Simulation summary

GaAlAs2 (P-4m2) with Si on 6.25% of the Ga sites (6.8×10²⁰ cm⁻³), ordered alloy, periodic array of neutral dopants, at the undoped r2SCAN lattice, no spin-orbit coupling by LAK on r2SCAN geometries (remark: not checked against measurements) → band velocity relative to the undoped band's (corrected for the array's band folding, at the Fermi surface) 1, spectral weight kept by the unfolded band (at the Fermi surface) 89 %, share of the band on Si (at the Fermi surface) 7.6 %, share of the band on the replaced atom before doping (at the Fermi surface) 3.0 %
an N dangling bond (backed by two Si) with O in place of the N near the interface of nitrided SiO2 on Si(110), 0.2 Å into the Si from interface 2 by r2SCAN (remark: one site in one model; shallow levels aren't counted) → stable charge across the gap of Si 0.00 e
amorphous oxide with a metal composition of In:Ga:Zn = 1:4:1, O atom (bonded to 1 In and 2 Ga at 1.81 to 2.09 Å), undefected host, quenched structure no. 8 by HSE06 on r2SCAN geometries (remark: such values missed their lab check; a learned potential made the glass) → quadrupole coupling C_Q of ¹⁷O 4.80 MHz
hydroxylated monoclinic HfO2(-111), with 2.3 terminal OH and 2.3 bridging OH per nm², reaction O-H* + TaF5 → O-TaF4* + HF (first ligand exchange), 1.31 nm² cell by r2SCAN+rVV10 → change in the cell's outward dipole (after the step, with any gaseous product gone, from the surface before the step) -0.43 e Å